Calculated properties

formula, space group, system, theory, remark, result
ferroelectric LiNbO3, -, Ba on the Li site, r2SCAN, -, number of unpaired electrons (q = +1) 0.0; number of unpaired electrons (q = 0) 1
tetragonal InAlP2, "P-4m2, #115", Li on the In site, r2SCAN, -, number of unpaired electrons (q = -1) 1; number of unpaired electrons (q = -2) 0.0
CdTe, -, Nb on the Cd site, r²SCAN+rVV10, the spin is unsure, "number of unpaired electrons (q = +2) 1; number of unpaired electrons (q = +1) 2; number of unpaired electrons (q = 0) 3; local magnetic moment on the Nb atom in charge state +2, within its PAW sphere 0.81 Bohr magnetons; local magnetic moment on the Nb atom in charge state +1, within its PAW sphere 1.45 Bohr magnetons; local magnetic moment on the Nb atom in charge state 0, within its PAW sphere 1.89 Bohr magnetons"
monoclinic GaAl7N8, "Cm, #8", "K on the Ga site, alloy with an ordered atomic arrangement", r2SCAN, -, number of unpaired electrons (q = -1) 1; number of unpaired electrons (q = -2) 0.0
C-type Sc2O3, -, "Sr on the Sc site, substitutional site 8a, coordination number 6 with O ligands, mean bond length at the site 2.12 Å", r2SCAN, a lower state may be missing, number of unpaired electrons (q = 0) 1; number of unpaired electrons (q = -1) 0.0
triclinic Ge4SeS3, "P-1, #2", "Au on the Ge site, at the 2i position of the ordered alloy, a site surrounded by 2 S and 1 Se atoms at 2.48 Å on average", r²SCAN+rVV10, the spin is unsure, number of unpaired electrons (q = +1) 0.0; number of unpaired electrons (q = 0) 1; number of unpaired electrons (q = -1) 0.0; number of unpaired electrons (q = -3) 0.0
HfSiO4, I41/amd, Ta on Si's site, r2SCAN, the spin is unsure, "number of unpaired electrons (q = +1) 0.0; number of unpaired electrons (q = 0) 1; number of unpaired electrons (q = -2) 1; number of unpaired electrons (q = -4) 1; number of unpaired electrons (q = -5) 0.0; local magnetic moment on the Ta atom in charge state 0, within its PAW sphere 0.60 Bohr magnetons"